Calculated properties

r²SCAN + spin-orbit coupling run on tetragonal Ca4GeS5 (I4), n-type carriers finished: thermopower at 600 K for a doping level of 1e+18 cm⁻³ = -602 μV/K, thermopower at 600 K for a doping level of 1e+19 cm⁻³ = -405 μV/K, thermopower at 600 K for a doping level of 1e+20 cm⁻³ = -215 μV/K, thermopower at 600 K for a doping level of 1e+21 cm⁻³ = -70 μV/K
r²SCAN + spin-orbit coupling run on tetragonal zinc nickel cyanide (P42/mcm), n-type carriers finished: thermopower at room temperature for a doping level of 1e+18 cm⁻³ = -662 μV/K, thermopower at room temperature for a doping level of 1e+19 cm⁻³ = -464 μV/K, thermopower at room temperature for a doping level of 1e+20 cm⁻³ = -270 μV/K, thermopower at room temperature for a doping level of 1e+21 cm⁻³ = -101 μV/K
r²SCAN + spin-orbit coupling run on In3SiF7 (Cm), electrons finished: highest power factor normalised by the relaxation time at room temperature = 6.6 ×10¹⁰ W/(m K² s), highest power factor normalised by the relaxation time at 600 K = 16 ×10¹⁰ W/(m K² s), highest power factor normalised by the relaxation time at 900 K = 28 ×10¹⁰ W/(m K² s)
r²SCAN + spin-orbit coupling run on cubic barium metastannate (Pm-3m) finished: Seebeck coefficient α at 900 K without doping = -684 μV/K
r²SCAN + spin-orbit coupling run on monoclinic BiTeS (C2/m) (remark: The undoped crystal's own electrons and holes change the coefficient by 10 μV/K or more up to 10²⁰ per cm³ at 300 K, up to 10²⁰ at 600 K and up to 10²¹ at 900 K, and the second set's often at heavier doping and lower temperature too. Those values, of which some even have their sign reversed, hang on the overlap, and on giving electrons and holes the same relaxation time. r2SCAN can close a real gap. HSE06 gives these bands no gap) finished: intrinsic Seebeck coefficient at room temperature with DOS scattering = -10 μV/K, intrinsic Seebeck coefficient at 600 K with DOS scattering = -55 μV/K, intrinsic Seebeck coefficient at 900 K with DOS scattering = -90 μV/K
PBEsol + spin-orbit coupling run on hexagonal Sc3Sb2Te (P63/mmc) finished: Tc assuming an effective Coulomb repulsion μ* of 0.10 = 0.00 K, Tc assuming an effective Coulomb repulsion μ* of 0.16 = 0.00 K
r²SCAN+U run on beta-NiB4O7 finished: rms atomic displacement of nickel per Cartesian direction at 298 K = 0.059 Å, rms atomic displacement of boron per Cartesian direction at 298 K = 0.056 Å, rms atomic displacement of oxygen per Cartesian direction at 298 K = 0.058 Å
r²SCAN+rVV10 run on hexagonal LiClO4·3H2O (P63mc) finished: heat capacity per unit mass at constant volume and 298 K = 1.31 J g⁻¹ K⁻¹